[DFT (PBEsol)] ScInAlN3 (P3m1), (11-20) face, 6.2 Å thick film: CBM depth below vacuum = 4.14 eV
[SCAN] Sc2Ge2Se3S2 (P-3m1): mh* (harmonic average over directions) = 0.461 m_e
[WC] hcp Zn (P63/mmc), (0001) surface, 14.8 Å film (remark: doubtful: it includes the strain energy of another functional's geometry): E_surf = 0.52 J m⁻²; vs experiment: surface energy 0.575 J/m² (hcp, single crystal, (0001) face, cleavage)
[r2SCAN meta-GGA] Ta2O5 (Pmmn), (010) face, 6.5 Å thick film: CBM depth below vacuum = 3.50 eV; vs experiment: Ta2O5 (phase not stated): electron affinity 3.3 eV
[r2SCAN+D3(BJ)-ATM] Zr4N4Cl3Br, sheet (remark: doubtful): ionization potential = 6.80 eV
[HSE06@PBE] Y2O3 (R-3c), (0001) face, 7.6 Å thick film: CBM depth below vacuum = 1.09 eV; vs experiment: Y2O3 (Ia-3): electron affinity 1.84 eV
[EAM (force field)] PtFeCo3Ni3 (C2/m): Hill-averaged shear modulus GH = 62.26 GPa, VRH Young's modulus = 168.0 GPa, frequency of the highest optical mode at Γ in the computed cell = 310.6 cm-1, mixing enthalpy with respect to Fm-3m PtFeNi6 and Fm-3m PtFeCo6 = 1.322 meV/atom
[LAK] wurtzite BP (P6_3mc), (11-20) face, 14.4 Å thick film: CBM depth below vacuum = 4.35 eV
[PET-OMat-S (machine-learned potential)] Pt (Fm-3m), neutral lattice vacancy, 27-site supercell, all Δμ = 0 relative to the elemental phases: formation energy = 0.76 eV; vs experiment: Pt (fcc, Fm-3m): vacancy formation energy 1.5 eV
[PET-OMat-S (machine-learned potential)] Ni3In2Sb2 (C2/m): Hill-averaged shear modulus GH = 38.55 GPa, VRH Young's modulus = 100.8 GPa, ν_VRH = 0.307, longitudinal wave speed cL in a polycrystal = 4.065 km/s, vt (polycrystal) = 2.146 km/s, elastic-constant Debye temperature TD = 270.6 K
[MACE-MPA-0 (machine-learned potential)] TaNbCN (P3m1): elastic stiffness coefficient c44 = 61.24 GPa, ν_VRH = 0.334
[PBE0@PBE] Sb2Te3, two-dimensional crystal: theoretical Eg = 1.79 eV